When a surface Al atom (bonded to F and 4 O, and to F of the adsorbate; 1.8 Å below the adsorbate-free surface's top heavy atom) beside intact adsorbed MoF6 on amorphous Al2O3 with 7.2 F atoms/nm² (surface coverage 0.90 nm⁻²) is calculated with r2SCAN+rVV10 (remark: one small patch, and a learned potential made the glass; the surface is metastable, as it has a lower form; at best metastable, as a reacted form is lower), the bond length Al-F is 1.82 Å, the shortest bond length Al-O is 1.82 Å, the longest bond length Al-O is 2.02 Å and the bond length Al-F (to the adsorbate) is 1.95 Å.
When a surface Al atom (bonded to F and 3 N; 1.6 Å below the surface's top heavy atom; one of 6 alike) of AlN(10-10), with one F on each top Al and one H on each top N is calculated with r2SCAN+rVV10, the bond length Al-F is 1.66 Å and the bond length Al-N is 1.89 Å.